{"compound": "O (oxygen)", "space_group": "P42/mnm", "system": "at 4.5 GPa", "method": "LDA+SOC", "largest single-site spin moment (m_max) [Bohr magnetons]": 0.797, "magnitude of the largest atomic orbital magnetic moment [Bohr magnetons]": 0.001}
{"compound": "Na2HgMnCl6", "space_group": "R3", "method": "r2SCAN", "largest single-site spin moment (m_max) [Bohr magnetons]": 4.382}
{"compound": "SrCoGaO6", "space_group": "P-31m", "method": "v2-sregTM", "largest single-site spin moment (m_max) [Bohr magnetons]": 1.079}
{"compound": "Ag2Cu2O3", "space_group": "I41/amd", "method": "HSE06", "remark": "doubtful", "largest single-site spin moment (m_max) [Bohr magnetons]": 0.691}